First-principles data

Compound; System; Theory; Remark; Result
free-standing (101) slab of tetragonal (P42/nmc) HfO2 with 2 cation layers; indices based on a 3.6 × 3.6 × 5.2 Å unit cell, F substituted for 4 O per 45 Å² on each face, 2 F per O removed; r2SCAN+rVV10; "not checked against measurements; the film left that phase as it relaxed, and what it became depends on the search; the phase may yet survive in DFT"; ⟨d_bond⟩ in cation layer 1 from the surface (both faces averaged) 2.073 Å
a free-standing (101) film of 8 cation layers cut from polar orthorhombic (Pca21) Hf0.5Zr0.5O2; polar axis c, Hf and Zr in alternate planes, at +3% biaxial strain, with 1 × (OH⁻ added on the positive face and H⁺ added on the negative face) per 39 Å² cell; r2SCAN+rVV10; not checked against measurements; "mean nearest-neighbor cation–anion distance in cation layer 1 from the polarization's positive face 2.097 Å; mean nearest-neighbor cation–anion distance in cation layer 2 from the polarization's positive face 2.127 Å; mean nearest-neighbor cation–anion distance in cation layer 3 from the polarization's positive face 2.152 Å; mean nearest-neighbor cation–anion distance in cation layer 4 from the polarization's positive face 2.152 Å; mean nearest-neighbor cation–anion distance in cation layer 5 from the polarization's positive face 2.155 Å; mean nearest-neighbor cation–anion distance in cation layer 6 from the polarization's positive face 2.149 Å"
a free-standing (100) film of 6 cation layers cut from monoclinic (P21/c) ZrO2; with 2 HF taken up on each face per 28 Å² cell; r2SCAN+rVV10; not checked against measurements; "⟨d_bond⟩ in cation layer 1 from the surface (both faces averaged) 2.121 Å; ⟨d_bond⟩ in cation layer 2 from the surface (both faces averaged) 2.146 Å; ⟨d_bond⟩ in cation layer 3 from the surface (both faces averaged) 2.144 Å"